4H-SiC, Be_{Si}-Sc_{Si}, 4H polytype, -1 charge state, C1 symmetry
functional: r2SCAN meta-GGA
remark: the structure may be metastable in r2SCAN; the structure changed as it relaxed
mean Be–C distance over 3 neighbors of the defect Be atom in a 96-site cell with one k-point: 1.807 angstrom
total spin magnetic moment: 0 Bohr magnetons

gaseous Ru(CH3CH(CH3)O)(acac)(CO)2, acac: acetylacetonate
functional: ωB97X-D3(BJ)
dipole moment: 2.92 D

otherwise hydrogen-covered silicon (111) face, band of the Si-Cl stretch of Cl bonded to Si (one mode per cell) at the reacting site after the step SiHCl3(g) → SiHCl2* + Cl* (at two neighbouring top atoms (bare Si and bare Si)), in-plane cell area of 1.2 nm²
functional: r2SCAN+rVV10
remark: the product may have lower forms
bond length averaged over the stretching bonds: 2.083 angstrom
Cartesian force constant of the bonded pair projected onto the bond axis: 13.1 eV/Å²

zinc-blende SiGe, B_{Si}-Fᵢ, an ordered alloy, charge -1, spin 1/2, about C3v symmetry, nucleus: Ge with 4 Si at 2.39 to 2.40 Å, 3.32 Å from the atom with the most spin, mean of 3 alike
functional: r2SCAN on HSE06 geometries
remark: this charge is never the stable one; probably depends on the cell's size
∫(ρ↑ − ρ↓) dV over the atom's Voronoi cell: 0.014 electrons

the reaction Al(CH3)2Cl* + NiCl2* → Al(CH3)2Cl2* + NiCl* on Al-terminated NiAl(100)
functional: r2SCAN+rVV10//rev-vdW-DF2
remark: the same calculation in rev-vdW-DF2 missed its lab check; only an estimate, as no saddle converged; further bonds break past the saddle; the top lies below the separated reactants or products
ΔE‡ from the separately adsorbed reactants: 0.33 eV

an N vacancy near the interface of SiO2 on GaN(1-100), 6.2 Å into the GaN from interface 1, at a site bonded to 4 Ga
functional: HSE06 hybrid DFT
remark: one site in one model; this method missed its lab check
ΔQ (+3/+1): 7.9 amu^½ Å

gaseous BCl2(NiPr2), name: dichloro(diisopropylamino)borane
functional: B2GP-PLYP-D3(BJ)//ωB97X-D3(BJ)
remark: not checked against measurements; the ion is at best metastable; a dipole-bound anion wouldn't show in this basis
adiabatic electron affinity EA_ad: -0.61 eV

hydroxylated (0001) surface of α-Al₂O₃ at a bridging OH coverage of 15.3 nm⁻², band of the umbrella of CH3 bonded to Si (2 modes per cell) at the reacting site before the step O-H* + O-SiMe2(NMe2)* → (O)2SiMe2* + HNMe2 (earlier: SiMe2(NMe2)2 binds at O-H and loses NMe2 as HNMe2), in-plane cell area of 1.4 nm²
functional: r2SCAN+rVV10
remark: such values missed their lab check in r2SCAN+rVV10
ω_harm (intensity-weighted mean): 1247 1/cm
harmonic frequency ω of the deuterated analog (D for H): 995 1/cm

hydroxylated monoclinic HfO2(-111), with 2.3 terminal OH, 2.3 bridging OH and 2.3 H2O per nm², surface O atom (bonded to O and 3 Hf; 2.4 Å below the adsorbate-free surface's top heavy atom; one of 2 alike) beside reacted F2 (split into 2 × F (on Hf)), coverage 0.76 per nm²
functional: r2SCAN ΔSCF on r2SCAN+rVV10 geometries
remark: its lab check passed, but had no case like this; other products may be lower
initial-state contribution to the O 1s core-level shift relative to the substrate peak: 2.15 eV

SiHCl(ads) → SiH(ads) + Cl(ads) on Ti₅Si₃(0001) with mixed Si/Ti termination
functional: harmonic transition-state theory on RPBE//rev-vdW-DF2
remark: the program warned about an electronic state; no saddle, and the path may rise further
200 °C forward rate constant, log10(k/s⁻¹): 11.4
300 °C forward rate constant, log10(k/s⁻¹): 11.7
400 °C forward rate constant, log10(k/s⁻¹): 11.9
log10(k_rev/s⁻¹) at 300 °C, per site at unit coverages: 3.8

tungsten-doped Ga₂O₃ in the α (R-3c) phase (W on 3.12% of Ga sites, 1.3×10²¹ W atoms per cm³), neutral dopants repeated periodically, r2SCAN lattice constants of the undoped host, site symmetry 3, SOC neglected
functional: LAK on r2SCAN geometries
remark: not checked against measurements
M_tot per dopant: 3 Bohr magnetons
W magnetic moment: 2.30 Bohr magnetons
magnetic moment on the atoms neighboring W: 0.14 Bohr magnetons

parallel bilayer of CdI2-type ZnBr2 on GaSe in AbbA CaB stacking, bottom-up stacking notation, uppercase anions, strained into a commensurate 1×1 cell
functional: r2SCAN+rVV10
remark: not checked against measurements
interlayer sliding energy relative to the AbbA BcA registry: 1.63 meV per unit cell
distance from the top atomic plane of the lower layer to the bottom atomic plane of the upper layer: 3.318 angstrom
change in electrostatic potential from the bottom vacuum to the top vacuum: 87.1 mV
out-of-plane rigid-layer mode frequency: 25.6 1/cm
sheet density of electrons donated by the lower layer to the upper layer: -2.27 ×10¹² cm⁻²